Calculated properties

orthorhombic MoCu (Pmma) by HISS -> density of states within about 0.2 eV of the Fermi level 0.484 states/eV per atom, mean Fermi velocity 5.312 10⁵ m/s
Sr2PtCoSi2 (P-4m2), +1.6% biaxial strain in the (001) plane by SCAN -> density of states within about 0.2 eV of the Fermi level 0.548 states/eV per atom
orthorhombic Pt₃NiZn (Cmcm), spin-restricted by optPBE-vdW -> density of states within about 0.2 eV of the Fermi level 1.149 states/eV per atom
tetragonal Cu₃AgSn₅ (I4̄m2) by vdW-DF2 (remark: doubtful) -> density of states within about 0.2 eV of the Fermi level 0.377 states/eV per atom
orthorhombic Ge₂Si₂C (Imm2), under 8 GPa by PBEsol (remark: doubtful: the k-mesh, or the interpolation on it, may be too coarse) -> density of states within about 0.2 eV of the Fermi level 0.123 states/eV per atom
tetragonal Zr₂FeGaC (P4/mmm) by HISS (remark: not the ground state) -> density of states within about 0.2 eV of the Fermi level 0.242 states/eV per atom, spin polarisation near the Fermi level 34.66 %, largest spin moment on one atom 2.925 μB
rock-salt InAs (Fm-3m), at 1 GPa by PBEsol -> density of states within about 0.2 eV of the Fermi level 0.556 states/eV per atom, mean Fermi velocity 8.588 10⁵ m/s, shear modulus (Hill average) 29.77 GPa, Young's modulus (Hill average) 79.14 GPa, elastic constant C11 162.6 GPa, elastic constant C12 34.54 GPa [experiment: InAs (F-43m) at ambient pressure: Young's modulus 76 GPa (polycrystal); InAs (zincblende, F-43m) at ambient pressure: shear modulus 31.4 GPa (isotropic polycrystal average)]
trigonal Ge₂S₃Te (P3m1) by SCAN -> density of states within about 0.2 eV of the Fermi level 0.339 states/eV per atom
rhombohedral PtGa (R3̄m) by rev-vdW-DF2 -> density of states within about 0.2 eV of the Fermi level 0.348 states/eV per atom, mean Fermi velocity 8.648 10⁵ m/s
cubic MoReIrGe (F4̄3m) by r2SCAN -> density of states within about 0.2 eV of the Fermi level 1.006 states/eV per atom, mean Fermi velocity 2.898 10⁵ m/s
Hf₂InC MAX phase, ε_[11̄00] = -2%, uniaxial by vdW-DF2 -> density of states within about 0.2 eV of the Fermi level 0.255 states/eV per atom
tetragonal NiIn₄ (I4₁/amd), using the AuIn₄ cell parameters by PBEsol -> density of states within about 0.2 eV of the Fermi level 0.488 states/eV per atom
tetragonal Mg₃La₄Ge (P4/mmm), (110) in-plane biaxial strain of +0.5% by MS-B86bl -> density of states within about 0.2 eV of the Fermi level 0.950 states/eV per atom
TiMnCoGa (F-43m), -2.4% biaxial strain in the (001) plane, other dimensions held by r2SCAN (remark: doubtful) -> density of states within about 0.2 eV of the Fermi level 0.965 states/eV per atom, mean Fermi velocity 2.121 10⁵ m/s, spin polarisation near the Fermi level -43.09 %, largest spin moment on one atom 3.275 μB, energy relative to the unstrained cell 15.98 meV/atom, mean in-plane stress, positive in tension -7.121 GPa
MgNi2Al (P4/mmm) by PBEsol -> density of states within about 0.2 eV of the Fermi level 0.515 states/eV per atom, mean Fermi velocity 4.845 10⁵ m/s, shear modulus (Hill average) 53.14 GPa, Young's modulus (Hill average) 139.2 GPa, elastic constant C11 164.4 GPa, elastic constant C12 98.77 GPa
monoclinic Pt₂CoNiAl₆ (Pm), (001) in-plane biaxial strain of +3% by r2SCAN -> density of states within about 0.2 eV of the Fermi level 0.306 states/eV per atom, energy relative to the unstrained cell 23.27 meV/atom, mean in-plane stress, positive in tension 8.147 GPa